Simulation summary

We ran rigid-ion Morse (force field) on ordered Sn0.5Ge0.25Si0.25O2 (space group #65) (ε_biax = -1.5% in the (010) plane, all other strains zero) and found that its strain-induced change in total energy is 10.78 meV atom⁻¹ and its mean in-plane stress (negative in compression) is -11.55 GPa. When ordered Ga0.5Al0.5N (space group #156) (under biaxial strain of -1.5% in the (0001) plane) is calculated with PET-MAD-S 1.6 (machine-learned potential), the strain-induced change in total energy is 6.942 meV atom⁻¹ and the mean in-plane stress (negative in compression) is -7.020 GPa. We ran MACE-MPA-0 (machine-learned potential) on CuAg3I4 (space group #215) (under biaxial strain of +1.6% in the (110) plane) and found that its strain-induced change in total energy is 2.118 meV atom⁻¹ and its mean in-plane stress (negative in compression) is 0.619 GPa. We ran PBEsol on InGaAlSb3 (space group Imm2) (+1% uniaxial strain along [001]) and found that its strain-induced change in total energy is 0.463 meV atom⁻¹ and its uniaxial stress σ (positive in tension) is 0.485 GPa. When GeSi2N4 (space group #6) (under biaxial strain of +1% in the (001) plane) is calculated with PBE (remark: doubtful), the strain-induced change in total energy is 2.761 meV atom⁻¹. When CeAg2As2 (space group #164) (under biaxial strain of -1% in the (10-10) plane) is calculated with PET-OMat-S+D3(BJ) (machine-learned potential), the strain-induced change in total energy is 2.105 meV atom⁻¹ and the mean in-plane stress (negative in compression) is -1.611 GPa. When ordered Sn0.2Si0.8C (space group #119) (under biaxial strain of +1.5% in the (100) plane) is calculated with PBE, the strain-induced change in total energy is 7.410 meV atom⁻¹ and the mean in-plane stress (negative in compression) is 6.802 GPa. When ordered CsTlI1.5Cl1.5 (space group #160) (under biaxial strain of -1% in the (0001) plane) is calculated with SevenNet-l3i5 (machine-learned potential), the strain-induced change in total energy is -2.258 meV atom⁻¹ and the mean in-plane stress (negative in compression) is -0.002 GPa. We ran PBEsol on CoIrGeSi (space group #4) (uniaxially strained by -2% along [001]) and found that its strain-induced change in total energy is 1.713 meV atom⁻¹ and its uniaxial stress σ (positive in tension) is -2.269 GPa. When sillimanite (Al2SiO5) (under biaxial strain of +0.8% in the (100) plane) is calculated with MACE-MPA-0 (machine-learned potential), the strain-induced change in total energy is 1.284 meV atom⁻¹ and the mean in-plane stress (negative in compression) is 2.375 GPa. When A-La2O3 (under biaxial strain of -0.8% in the (0001) plane) is calculated with PBE, the strain-induced change in total energy is 1.525 meV atom⁻¹ and the mean in-plane stress (negative in compression) is -1.851 GPa. When antiperovskite ZnCNi3 (under biaxial strain of +1% in the (001) plane) is calculated with MACE-MPA-0 (machine-learned potential), the strain-induced change in total energy is 2.290 meV atom⁻¹ and the mean in-plane stress (negative in compression) is 3.404 GPa. When ordered Hf0.5Zr0.25Ti0.25O2 (space group #25) (uniaxially strained by +3% along [100]) is calculated with PET-OMAD-S (machine-learned potential), the strain-induced change in total energy is 8.757 meV atom⁻¹ and the uniaxial stress σ (positive in tension) is 7.215 GPa. We ran Stillinger-Weber (force field) on ordered Hg0.125Cd0.875S0.75Te0.25 (space group #156) (under biaxial strain of +1% in the (0001) plane) and found that its strain-induced change in total energy is 1.860 meV atom⁻¹ and its mean in-plane stress (negative in compression) is 1.088 GPa. We ran PBEsol on CuAu-ordered Al0.5Ga0.5As (space group #115) (under biaxial strain of -3% in the (110) plane) and found that its strain-induced change in total energy is 15.81 meV atom⁻¹ and its mean in-plane stress (negative in compression) is -3.751 GPa. We ran PET-OMat-S+D3(BJ) (machine-learned potential) on cubic SrSnO3 (space group Pm-3m) (+2% uniaxial strain along [111], other dimensions held) and found that its strain-induced change in total energy is 4.217 meV atom⁻¹ and its uniaxial stress σ (positive in tension) is 4.867 GPa. We ran PBE on monoclinic NaOH (ε_biax = +2% in the (001) plane, all other strains zero) and found that its strain-induced change in total energy is 2.571 meV atom⁻¹ and its mean in-plane stress (negative in compression) is 1.767 GPa. We ran PET-MAD-S 1.6 (machine-learned potential) on Sn8AuPd (space group #21) (ε_biax = -2.25% in the (001) plane, all other strains zero) and found that its strain-induced change in total energy is 10.26 meV atom⁻¹ and its mean in-plane stress (negative in compression) is -3.105 GPa. When ScInN2 (space group P-6m2) (+3.6% uniaxial strain along [0001], other dimensions held) is calculated with PBEsol, the strain-induced change in total energy is 11.81 meV atom⁻¹ and the uniaxial stress σ (positive in tension) is 7.275 GPa. When Rb2K3Cl5 (space group C2/m) (-2% biaxial strain in the (001) plane) is calculated with PBEsol, the strain-induced change in total energy is 3.163 meV atom⁻¹ and the mean in-plane stress (negative in compression) is -0.729 GPa. We ran PBE on MoHfO5 (space group #31) (uniaxially strained by +1.2% along [010]) and found that its strain-induced change in total energy is 1.477 meV atom⁻¹ and its uniaxial stress σ (positive in tension) is 2.975 GPa. When InBN2 (space group #8) (uniaxially strained by +1% along [010]) is calculated with PBEsol, the strain-induced change in total energy is 1.602 meV atom⁻¹ and the uniaxial stress σ (positive in tension) is 4.752 GPa. We ran PBE on beta-Si3N4 (space group P63/m) (+0.75% biaxial strain in the (0001) plane) and found that its strain-induced change in total energy is 1.988 meV atom⁻¹ and its mean in-plane stress (negative in compression) is 3.982 GPa. When wurtzite MgTe (space group P63mc) (+0.8% biaxial strain in the (11-20) plane) is calculated with r2SCAN+rVV10, the strain-induced change in total energy is 0.754 meV atom⁻¹ and the mean in-plane stress (negative in compression) is 0.471 GPa. We ran PBEsol on YScN2 (space group P3m1) (+2% biaxial strain in the (0001) plane, other dimensions held) and found that its strain-induced change in total energy is 13.98 meV atom⁻¹ and its mean in-plane stress (negative in compression) is 8.591 GPa. When PdRuGe2 (space group #4) (ε_biax = +2.4% in the (001) plane, all other strains zero) is calculated with PBE, the strain-induced change in total energy is 12.67 meV atom⁻¹ and the mean in-plane stress (negative in compression) is 5.010 GPa. We ran GFN1-xTB (tight binding) on hcp Cu (under biaxial strain of +0.8% in the (0001) plane) and found that its strain-induced change in total energy is 0.482 meV atom⁻¹ and its mean in-plane stress (negative in compression) is 0.887 GPa. We ran PET-OMat-S (machine-learned potential) on wurtzite MgS (space group P63mc) (+0.8% biaxial strain in the (0001) plane) and found that its strain-induced change in total energy is 0.767 meV atom⁻¹ and its mean in-plane stress (negative in compression) is 0.696 GPa. When a sheet of BiSbSeTe2 (+2% biaxial strain in its plane) is calculated with PBEsol, the strain-induced change in total energy is 5.576 meV atom⁻¹ and the mean in-plane stress (σxx + σyy)/2 (negative in compression) is 1.510 N/m. We ran PBEsol on ordered NiGe0.5Si0.5 (space group #25) (uniaxially strained by +1.6% along [001]) (remark: doubtful) and found that its strain-induced change in total energy is 2.464 meV atom⁻¹. When Ga3Al5N3As5 (space group Cm) (+1.5% biaxial strain in the (100) plane) is calculated with PET-OMat-S (machine-learned potential), the strain-induced change in total energy is 3.603 meV atom⁻¹ and the mean in-plane stress (negative in compression) is 1.972 GPa. When In3GaP2As2 (space group Cm) (-1% uniaxial strain along [010]) is calculated with PBEsol, the strain-induced change in total energy is 0.725 meV atom⁻¹ and the uniaxial stress σ (positive in tension) is -0.892 GPa.